DFT results

crystal	space group	case	theory	result	measured
InS	R3m	-	r2SCAN+D3(BJ)	unit-cell edge length a 3.870 Å; cell parameter along the c axis 24.39 Å; D_calc 4.625 g/cm^3; mean nearest-neighbour (NN) spacing 2.521 Å; smallest first-neighbour distance of sulfur 2.520 Å; largest S–ligand distance in the first coordination shell 2.521 Å	InS (Pnnm): density = 5.18 g/cm³
Cs2Cd2SnTe4	C2/m	-1% uniaxial strain along [100]	DFT-r2SCAN	unit-cell edge length a 17.23 Å; cell length b 4.724 Å; cell parameter along the c axis 9.016 Å; D_calc 5.337 g/cm^3; mean nearest-neighbour (NN) spacing 3.105 Å; smallest first-neighbour distance of tellurium 2.768 Å	-
intermetallic Y₃Ag₂Al	P4/mmm	-	DFT-r2SCAN	unit-cell edge length a 3.601 Å; cell parameter along the c axis 10.98 Å; D_calc 5.939 g/cm^3; mean nearest-neighbour (NN) spacing 3.124 Å	-
zirconium monosulfide	P4/nmm	under biaxial strain of -1% in the (001) plane	DFT-r2SCAN	unit-cell edge length a 3.564 Å; cell parameter along the c axis 5.615 Å; D_calc 5.740 g/cm^3; mean nearest-neighbour (NN) spacing 2.607 Å; smallest first-neighbour distance of sulfur 2.607 Å; largest S–ligand distance in the first coordination shell 2.902 Å	unstrained ZrS (tetragonal, P4/nmm): a = 3.55, c = 6.31 Å
intermetallic NbWMo₂	P4/mmm	-	DFT-r2SCAN	unit-cell edge length a 4.509 Å; cell parameter along the c axis 3.186 Å; D_calc 12.02 g/cm^3; mean nearest-neighbour (NN) spacing 2.760 Å	-
Hg2Zn3S2Te3	R3m	-1% biaxial strain in the (10-10) plane	DFT-r2SCAN	unit-cell edge length a 4.282 Å; cell parameter along the c axis 51.83 Å; D_calc 6.388 g/cm^3; mean nearest-neighbour (NN) spacing 2.495 Å; smallest first-neighbour distance of tellurium 2.615 Å; largest Te–ligand distance in the first coordination shell 2.794 Å	-
intermetallic BaCu₂Al	R3̄m	+1.5% uniaxial deformation along [0001]	DFT-r2SCAN	unit-cell edge length a 4.294 Å; cell parameter along the c axis 17.46 Å; D_calc 5.207 g/cm^3; mean nearest-neighbour (NN) spacing 2.677 Å; smallest first-neighbour distance of aluminum 2.498 Å; largest Al–ligand distance in the first coordination shell 2.498 Å	-
intermetallic ZrAuZn₄	P6/mmm	-	DFT-r2SCAN	unit-cell edge length a 4.294 Å; cell parameter along the c axis 6.001 Å; D_calc 9.527 g/cm^3; mean nearest-neighbour (NN) spacing 2.619 Å; smallest first-neighbour distance of zirconium 2.916 Å; largest Zr–ligand distance in the first coordination shell 3.001 Å	-